Computed values

With SevenNet-l3i5 (machine-learned potential), we obtain for orthorhombic CrRuP (space group Pnma) (+0.8% biaxial strain in the (001) plane) a V/N of 13.2 Å3/atom.

Calculations on rhombohedral CaIn2PbCl6 (space group R3) with LDA (remark: doubtful: it includes the strain energy of another functional's geometry) yield a ΔE_f of -1.46 eV per atom.

With rev-vdW-DF2, we obtain for IrPb2 (space group Fm-3m) a density of states within about 0.2 eV of the Fermi energy of 0.407 states/eV per atom and a mean magnitude of the group velocity on the Fermi surface of 7.525 10⁵ m/s.

Calculations on trigonal MgZn5S4Se2 (space group P3m1) (at 1 GPa) with r2SCAN+D4 yield an average electron effective mass of 0.19 m_e.

With HSE06, we obtain for monoclinic PdCo2Pt5Ni2 (space group P2/m) (+2% uniaxial strain along [100]) a V/N of 14.3 Å3/atom.

With r2SCAN, we obtain for cubic IrNi7 (space group Fm-3m) (remark: doubtful: it includes the strain energy of another functional's geometry) a ΔE_f of 0.01 eV per atom.

With BLYP, we obtain for tetragonal AlHf2NbO8 (space group I-4m2) a theoretical minimum vertical band gap of 2.493 eV.

With WC, we obtain for orthorhombic Zr3NbTi2Ge4 (space group Amm2) (-0.8% biaxial strain in the (100) plane) a density of states within about 0.2 eV of the Fermi energy of 0.869 states/eV per atom.